Computed values

| Compound | Symmetry | System | Theory | Remark | Result |
|---|---|---|---|---|---|
| stack of orthorhombic Hf0.5Zr0.5O2 between TiN(111) electrodes with 5.6 more O per nm² | - | interface no. 2 | DFT-r2SCAN | one small model of the interface; the same calculation in HSE06 failed its lab check | oxide conduction band minimum relative to the Fermi level 0.75 eV |
| tetragonal moly disilicide | I4/mmm | off-center P on the Mo site | DFT-PBEsol | not checked against measurements | E_f − E_f,min for P sites, Mo-rich limit bounded by zero native defect formation energy 8.86 eV; E_f − E_f,min for P sites, Si-rich limit bounded by zero native defect formation energy 0.23 eV; relative formation energy of P (most stable site = 0) at chemical potentials midway between the two limits 4.55 eV |
| WF₆ on an otherwise clean Pd(111) surface | - | molecularly adsorbed at 0.95 per nm² | r2SCAN+rVV10 | - | Q_Bader(adsorbate), net -0.25 e; ΔΦ 0.16 eV |
| gas-phase ligand-exchange reaction Nb(CH₃)₃Cl₂ + AlH₃ → NbH(CH₃)₂Cl₂ + AlH₂(CH₃) | - | - | PBE0-D3(BJ)//ωB97X-D3(BJ) | not checked against measurements; the saddle lies below the separated products | H(TS) − H(separated reactants) at 298 K on the singlet (S = 0) surface -65.6 kJ mol⁻¹ |
| wurtzite AlN with Ca on 8.33% of the cation sites and Si on 8.33% of the cation sites | - | (0001) film at -1% biaxial strain, one quasi-random Al40Ca4Si4N48 cell, lowest unconstrained path found for polarization reversal in 48 formula units | r2SCAN+rVV10 | - | volume per cation site (TS) 21.51 Å^3; (c/a)_TS 1.653; calculated band gap E_g (at the transition state) 3.41 eV |
| hexagonal elemental ruthenium | P6₃/mmc | substitutional Sn on the Ru site at a prismatic ⟨a⟩ edge dislocation, dislocation with 1/3⟨11-20⟩ Burgers vector on the (11̄00) slip plane, line sense along [0001], supercell length 8.5 Å per defect along the line | DFT-PBEsol | - | nearest-neighbor distance of Sn at the dislocation core 2.65 angstrom; Loewdin partial charge of the tin atom at the dislocation core -0.29 e; distance of the lowest-energy site from the dislocation core centre 1.6 angstrom; excess Voronoi volume of its most stable site in the clean dislocation core 21.2 % |
| the gas-phase oxidative addition Ru(CH3)Cp(CO) + HCl → RuH(CH3)CpCl(CO) | - | - | ωB97M-V//ωB97X-D3(BJ) | this method missed its lab check on transition metals' reaction enthalpies; a species has a lower, rearranged form | enthalpy change of the reaction at 298 K -92.8 kJ mol⁻¹; reaction Gibbs free energy (T = 100 °C, p = 1 bar) -32.5 kJ mol⁻¹; reaction Gibbs free energy (T = 200 °C, p = 1 bar) -16.3 kJ mol⁻¹; reaction Gibbs free energy (T = 300 °C, p = 1 bar) -0.2 kJ mol⁻¹; reaction Gibbs free energy (T = 400 °C, p = 1 bar) 15.9 kJ mol⁻¹ |
| cubic cobalt monoaluminide | Pm3̄m | isolated [111] nanowire with a diameter of 0.64 nm, made, modeled as a periodic Al₇Co₇ cell of 14 atoms | r2SCAN on rescaled PBEsol geometries | - | maximum atomic magnetic moment 1.21 μ_B; lowest signed atom-resolved magnetic moment (positive along the largest moment) -0.50 μ_B; net magnetic moment per 14-atom cell (sum of atomic moments) 6.48 μ_B |
| clean α-MoO₃(010) | - | ligand transfer O* + TiF4 → O-TiF3* + F*, which hands F to a top Mo atom (originally bonded to 6 O), cell area 1.29 nm² | rev-vdW-DF2//r2SCAN+rVV10 | not checked against measurements; the slab may be too thin | reactant adsorption energy before reaction (negative means binding) -0.27 eV; product energy with respect to the separated reactants 0.55 eV |
| perovskite CaTiO3 with 2 Sc for Ti and 1 O vacancy in 8 formula units | - | lowest arrangement found, stress-free, space group P1 | r2SCAN+rVV10 | not checked against measurements | maximum displacement d_max of O from its ideal site 0.80 angstrom |
| reaction B2* → 2 B* on Si-terminated C54-TiSi2(111) | - | - | harmonic transition-state theory on RPBE//rev-vdW-DF2 | the saddle has no imaginary mode on a rigid slab; the surface itself rearranges; the barrier may be too low, as DFT didn't follow the whole path | base-10 logarithm of the forward reaction rate constant in s⁻¹ at 200 °C -4.2; base-10 logarithm of the forward reaction rate constant in s⁻¹ at 300 °C -1.2; base-10 logarithm of the forward reaction rate constant in s⁻¹ at 400 °C 0.9 |
| short-circuited TiN(111)/Hf₀.₅Zr₀.₅O₂(001)/TiN(111) capacitor with a polar Pca2_1 film and Ti-terminated electrodes | - | 6 cation planes thick, ordered alloy, rock-salt TiN strained to fit the film, abrupt single-domain model, polarization counted from cubic fluorite, at the interface that the polarization points toward | r2SCAN+rVV10 | not checked against measurements; the film became distorted at an interface; the film reconstructed here | d(outermost film cations–first electrode plane) 2.64 angstrom; corrugation of the electrode plane nearest the film 0.21 angstrom; σ_Bader (electrode half next to the interface) 5.90 e/nm²; mean QTAIM charge of the outermost O atoms in the film -1.41 e; max. height of film O above the film's terminating cation layer 1.55 angstrom |